Computed values

RPBE gives the asymmetric 43.1° grain boundary (3 -15 5)/(13 -9 3) (Σ37) in fluorite CoSi2 (remark: not checked against measurements) a GB energy of 1 J m⁻². RPBE predicts that the Σ27 (552)[1-10] symmetric tilt grain boundary in CsCl-type IrAl (remark: not checked against measurements; a lower structure may exist; may depend on the cell's size) has a GB energy of 1.306 J m⁻². RPBE gives the asymmetric 54.0° grain boundary (-2 -11 8)/(-4 -1 2) (Σ63) in CsCl-type RuAl (remark: not checked against measurements; a lower structure may exist) a GB energy of 1.48 J m⁻². DFT (PBEsol) gives the Σ17 (530)[001] symmetric tilt grain boundary in β-Sn (remark: the same calculation in r2SCAN missed its lab check; may depend on the cell's size; the boundary is a wide layer) a GB energy of 0.243 J m⁻². r2SCAN meta-GGA gives the Σ11 (554)/(-1-18)[1-10] asymmetric tilt grain boundary in bcc W (remark: this method missed its lab check) a GB energy of 2.837 J m⁻² and a Vxs/A of 0.34 angstrom. r2SCAN meta-GGA gives the Σ3 (110) twist grain boundary in rock-salt ZrN (remark: not checked against measurements) a GB energy of 2.279 J m⁻² and a Vxs/A of 0.91 angstrom. RPBE gives the (321) twin boundary in θ-CuAl2 (remark: not checked against measurements) a GB energy of 0.367 J m⁻². RPBE gives [1-100](11-25) STGB of hcp Os (remark: the same calculation in r2SCAN missed its lab check) a GB energy of 2.449 J m⁻². RPBE predicts that the asymmetric 12.7° tilt grain boundary about [110], (-6 6 7)/(-7 7 5) in fcc Cu (remark: not checked against measurements; a lower structure may exist; may depend on the cell's size) has a GB energy of 0.5 J m⁻². r2SCAN meta-GGA gives the boundary in a bicrystal of WC-type TaN twinned on (43-73) (remark: not checked against measurements) a GB energy of 2.748 J m⁻² and a Vxs/A of 0.41 angstrom. RPBE predicts that the Σ49 (853)[-111] symmetric tilt grain boundary in fcc Rh (remark: the same calculation in r2SCAN missed its lab check) has a GB energy of 1.299 J m⁻². RPBE predicts that the asymmetric 42° grain boundary (0 0 -1)/(0 2 -3) in FeB-type TiSi (remark: not checked against measurements) has a GB energy of 1.39 J m⁻². r2SCAN meta-GGA gives the Σ83 (735)[11-2] symmetric tilt grain boundary in rock-salt TiN (remark: not checked against measurements) a GB energy of 2.541 J m⁻² and a boundary excess volume Vxs per unit area of 0.50 angstrom. RPBE gives the Σ43 (335)[1-10] symmetric tilt grain boundary in fcc Ir (remark: the same calculation in r2SCAN missed its lab check; may depend on the cell's size) a GB energy of 1.306 J m⁻². RPBE predicts that the Σ3 (111)[1-10] symmetric tilt grain boundary in fcc Ag (remark: the same calculation in r2SCAN missed its lab check; sensitive to the k-points) has a GB energy of 0.005 J m⁻². RPBE predicts that the asymmetric 22.6° grain boundary (13 -11 3)/(7 13 -9) (Σ13) in L12 Al3Sc (remark: not checked against measurements) has a GB energy of 0.87 J m⁻². DFT (PBEsol) predicts that the Σ11 (113)[1-10] symmetric tilt grain boundary in CsCl-type RhAl (remark: not checked against measurements) has a GB energy of 1.437 J m⁻². RPBE predicts that the rock-salt HfN Σ17 (223)[1-10] symmetric tilt grain boundary (remark: not checked against measurements; a lower structure may exist; may depend on the cell's size) has a GB energy of 1.440 J m⁻². DFT (PBEsol) gives the Σ9 (114)[1-10] symmetric tilt grain boundary in bcc Ta (remark: the same calculation in r2SCAN missed its lab check; may depend on the cell's size) a GB energy of 1.328 J m⁻². DFT (PBEsol) gives the asymmetric 42° grain boundary (5 -1 2)/(2 -1 -1) in MnP-type RhSi (remark: not checked against measurements; a lower structure may exist) a GB energy of 1.15 J m⁻². DFT (PBEsol) gives the Σ13 (510)[001] symmetric tilt grain boundary in diamond-cubic Si (remark: not checked against measurements; a lower structure may exist) a GB energy of 0.583 J m⁻². r2SCAN meta-GGA predicts that the Σ51 (117)[1-10] symmetric tilt grain boundary in fcc Au (remark: this method missed its lab check) has a GB energy of 0.342 J m⁻² and a Vxs/A of 0.30 angstrom. r2SCAN meta-GGA gives the (-1 -3 5)//(-2 0 1) asymmetric boundary (64°) in MnP-structured NiSi (remark: not checked against measurements) a GB energy of 1.19 J m⁻². r2SCAN meta-GGA predicts that the Σ39 (752)[-111] symmetric tilt grain boundary in CsCl-type NiAl (remark: not checked against measurements) has a GB energy of 1.225 J m⁻² and a Vxs/A of 0.26 angstrom. RPBE predicts that the Σ9 (114)[1-10] symmetric tilt grain boundary in rock-salt TaC (remark: not checked against measurements) has a GB energy of 1.916 J m⁻². r2SCAN meta-GGA gives the (305)/[010] STGB in C11b MoSi2 (remark: not checked against measurements; a lower structure may exist) a GB energy of 2.059 J m⁻² and a Vxs/A of 0.24 angstrom. r2SCAN meta-GGA gives the 24° asymmetric boundary in hcp ruthenium where an (-2 -8 10 5) plane meets an (-11 5 6 3) plane (remark: not checked against measurements) a GB energy of 2.03 J m⁻². DFT (PBEsol) gives the asymmetric 43.2° grain boundary (5 -8 4)/(-10 -2 1) (Σ35) in fluorite NiSi2 (remark: not checked against measurements) a GB energy of 1.12 J m⁻². r2SCAN meta-GGA gives the Σ11 (110) twist grain boundary in fcc Al (remark: this method missed its lab check) a GB energy of 0.691 J m⁻² and a Vxs/A of 0.44 angstrom. r2SCAN meta-GGA gives the (102) symmetric tilt boundary about the [010] axis in rutile-phase TiO2 (remark: not checked against measurements; may depend on the cell's size) a GB energy of 0.888 J m⁻² and a boundary excess volume Vxs per unit area of 0.10 angstrom. DFT (PBEsol) predicts that a (11-23) twin in MoP (WC prototype) (remark: not checked against measurements) has a GB energy of 1.894 J m⁻². DFT (PBEsol) gives the (131) twin boundary of C54-type TiSi2 (with a the shortest axis and c the longest) (remark: not checked against measurements) a GB energy of 0.560 J m⁻².